DFT results

| crystal | symmetry | functional | result |
|---|---|---|---|
| BaCrO4 | Pnma | r2SCAN | electrons per atom (filled shells, Ba 5p) 5.9; band centre from the valence band top (filled shells, Ba 5p) -9.82 eV; electrons per atom (filled shells, Cr 3d) 3.9; band centre from the valence band top (filled shells, Cr 3d) -3.38 eV; electrons per atom (filled shells, O 2p) 4.8; band centre from the valence band top (filled shells, O 2p) -1.82 eV |
| tetragonal Ta2Pt9Ag | P4/mmm | r2SCAN | electrons per atom (filled shells, Ta 5d) 3.8; band centre from the Fermi level (filled shells, Ta 5d) -4.21 eV; electrons per atom (filled shells, Pt 5d) 8.9; band centre from the Fermi level (filled shells, Pt 5d) -3.76 eV; electrons per atom (filled shells, Ag 4d) 9.8; band centre from the Fermi level (filled shells, Ag 4d) -4.25 eV |
| orthorhombic Ac3InO6 | Cmc21 | r2SCAN | electrons per atom (filled shells, Ac 5f) 0.4; band centre from the valence band top (filled shells, Ac 5f) -1.20 eV; electrons per atom (filled shells, O 2p) 4.8; band centre from the valence band top (filled shells, O 2p) -1.21 eV |
| Rb2Y2Se3S | P3m1 | r2SCAN+rVV10 | electrons per atom (filled shells, Rb 4p) 6.0; band centre from the valence band top (filled shells, Rb 4p) -10.54 eV; electrons per atom (filled shells, Y 4d) 1.7; electrons per atom (filled shells, Se 4p) 4.9; band centre from the valence band top (filled shells, Se 4p) -1.49 eV; electrons per atom (filled shells, S 3p) 5.0 |
| tetragonal SrLaRhO4 | I4mm | r2SCAN | electrons per atom (filled shells, La 5d) 1.2; band centre from the Fermi level (filled shells, La 5d) -4.29 eV; electrons per atom (filled shells, La 4f) 0.2; band centre from the Fermi level (filled shells, La 4f) -3.34 eV; electrons per atom (filled shells, Rh 4d) 7.3; band centre from the Fermi level (filled shells, Rh 4d) -3.20 eV |
| monoclinic La6As2Te3Se | C2/m | r2SCAN+rVV10 | electrons per atom (filled shells, La 5d) 2.1; electrons per atom (filled shells, La 4f) 0.2; band centre from the Fermi level (filled shells, La 4f) -2.24 eV; electrons per atom (filled shells, As 4s) 1.5; band centre from the Fermi level (filled shells, As 4s) -10.65 eV; electrons per atom (filled shells, As 4p) 3.7 |
| tetragonal Pd5TlSe | P4/mmm | r2SCAN | electrons per atom (filled shells, Se 4p) 4.3; band centre from the Fermi level (filled shells, Se 4p) -5.67 eV |
| cubic NiCr2S4 | Fd-3m | r2SCAN | electrons per atom (filled shells, Ni 3d) 8.6; band centre from the Fermi level (filled shells, Ni 3d) -2.29 eV; electrons per atom (filled shells, Cr 3d) 4.7; band centre from the Fermi level (filled shells, Cr 3d) -2.46 eV; electrons per atom (filled shells, S 3p) 4.7; band centre from the Fermi level (filled shells, S 3p) -3.65 eV |